Computed values

Crystal  Space group  System  Functional  Remark  Computed band gap [eV]  measured
SiGeS4  I-4  -2% (100) biaxial strain  HSE06  -  3.67  -
Ca4Mg2As2BiSb  Cm  uniaxial ε_[001] = +1%, ε⊥ = 0  PBE0  -  2.24  -
Ru2FeAl  Fm-3m  all spins aligned parallel  HSE06  -  0.00  -
ScPtCuIn  F-43m  -  HSE06  -  0.00  -
L12 Pt3Sn  Pm-3m  +3.6% shear strain between [110] and [001]  HSE06  -  0.00  -
PbH4  C2/c  -  evGW@r2SCAN  -  7.70  -
ScTaS4  P2/m  +2.4% biaxial strain in the (100) plane  HSE06+D3  -  0.95  -
HfNb2Si2C5  R3m  -1.5% biaxial strain in the (0001) plane  OFR2  -  0.00  -
C7H6FN3O4S2  P1  -  revTPSS  -  3.64  -
Y2S3  Fddd  -2% (001) biaxial strain  r2SCAN-L  -  1.89  unstrained Y2S3 (monoclinic, P21/m): band gap = 2.58 eV
HfSn3S4Se2Te2  Cm  -1.6% (001) biaxial strain  r2SCAN+D3(BJ)  -  0.00  -
BaSnF6  Fm-3m  -1.6% (111) biaxial strain  evGW@r2SCAN  -  11.84  -
RaAs2O6  P-31m  +1.6% [1-100] uniaxial strain  B1WC  -  4.87  -
Ge3Si3N8  R3  +1.5% (0001) biaxial strain, out-of-plane dimension fixed  evGW0@r2SCAN  -  4.66  -
MgHg2WN4  I-42m  -  MS-B86bl  -  0.18  -
NbS  P-6m2  +2% biaxial strain in the (10-10) plane, other dimensions held  LDA  -  0.00  -
BiVAs2  R3m  -  HSE06  -  0.00  -
BaIn2  P6/mmm  -  SG4  -  0.00  -
HfTi4S10  P-3m1  -3% biaxial strain in the (0001) plane  rev-vdW-DF2  -  0.00  -
Be2Ge2P3Bi  C2  -  HSE06  -  0.80  -
CdAlBr5  Immm  -  TM  -  0.60  -
Mn2FeAs  F-43m  -  HSE06  doubtful  0.00  -
AlN  F-43m  +1.5% shear strain between [110] and [001]  r2SCAN+D3(BJ)  -  3.92  unstrained AlN (zincblende, F-43m): band gap = 5.34 eV
MgSc2SiS6  R-3  -  HSE06  -  2.40  -